With rev-vdW-DF2//r2SCAN+rVV10, we obtain for the reaction C8H17S* + H2O → OctSH + OH* at a full inhibitor layer of 1-octanethiol (bound by OctSH + OH* → C8H17S* + H2O; 4.2 per nm²) on amorphous HfO2 surface bearing 6.7 OH groups per nm² (1.19 nm² supercell) (remark: r2SCAN+rVV10 missed its lab check on layers' densities and losses; one patch of a glass that a learned potential made) a ΔE‡ (from the adsorbed state) of 0.82 eV, an apparent activation energy relative to the separated reactants of -0.15 eV, a reaction energy to the adsorbed products, relative to the separated reactants of -1.27 eV, an overall reaction energy, separated reactants to separated products of 0.32 eV and a reaction energy for desorption of the gaseous product of 1.59 eV.

With transition-state theory on optB88-vdW//r2SCAN+rVV10, we obtain for bis(ethylcyclopentadienyl)ruthenium adsorbed on a full inhibitor layer of (dimethylamino)trimethylsilane (bound by SiMe3(NMe2) → SiC5H14N* + ½ H2; 2.2 per nm²), less one molecule per cell, on clean ruthenium (10-10) surface (0.92 nm² supercell) (remark: not checked against measurements; crowded by its periodic images; its electronic state is in doubt; r2SCAN+rVV10's magnetism here may be an artefact; with estimated vibrations) an activation energy of non-dissociative desorption at 250 °C (Arrhenius) of 1.35 eV, a log10 of the rate constant for non-dissociative desorption in s⁻¹ at 150 °C of 2.2, a log10 of the rate constant for non-dissociative desorption in s⁻¹ at 250 °C of 5.2 and a log10 of the rate constant for non-dissociative desorption in s⁻¹ at 350 °C of 7.3.

With r2SCAN+rVV10, we obtain for MoO2Cl2 adsorbed on a full inhibitor layer of aniline (bound by aniline → C6H6N* + ½ H2; 3.5 per nm²), less one molecule per cell, on W(110), with half a layer of O in threefold hollows (2×1) (1.70 nm² cell) (remark: not checked against measurements) an energy change on adsorption of the intact molecule (negative if bound) of -2.70 eV.

Calculations on the reaction Ru(acac)2(CO)2 → C12H13O6Ru* + H* (by C-H scission, with the H going to the surface's N; Ru(acac)2(CO)2 = bis(acetylacetonato)dicarbonylruthenium) on bare TiN(100) slab (1.78 nm² slab cell, gas phase at 10 Pa) with transition-state theory on rev-vdW-DF2//r2SCAN+rVV10 (remark: this method missed its lab check on sticking probabilities) yield a log10 of the rate constant of the reverse reaction in s⁻¹ at 250 °C of 8.3.

Calculations on the reaction C5H14NSi* → CH2* + C4H12NSi* at a full inhibitor layer of (dimethylamino)trimethylsilane (bound by SiMe3(NMe2) → SiC5H14N* + ½ H2; 1.9 per nm²) on bare Cu(110) (1.08 nm² cell) with transition-state theory on r2SCAN+rVV10 (remark: this method missed its lab check on layers' densities and losses; the products may lie far above their lowest places; the saddle may be that of another motion; with estimated vibrations) yield a log10 of the rate constant of the reverse reaction in s⁻¹ at 250 °C of 10.9.

Calculations on the reaction Si(NCO)4 → SiC4N4O4(CH3)* (in which the surface's Si-C bond parts, with what it took from the surface in brackets) on methylated amorphous SiO2 with 2.8 Si-CH3/nm² and 1.4 OH/nm² (model of SiOCH) (1.45 nm² slab cell, gas phase at 10 Pa) with transition-state theory on ωB97M-V//r2SCAN+rVV10 (remark: r2SCAN+rVV10 missed its lab check on sticking probabilities; one patch of a glass that a learned potential made; the slab may have a lower form; with estimated vibrations) yield a log10 of the net rate per site in s⁻¹ at 150 °C, ignoring competing reactions of -26.2, a log10 of the net rate per site in s⁻¹ at 250 °C, ignoring competing reactions of -21.7, a log10 of the net rate per site in s⁻¹ at 350 °C, ignoring competing reactions of -18.7 and a log10 of the net rate per site in s⁻¹ at 450 °C, ignoring competing reactions of -16.5.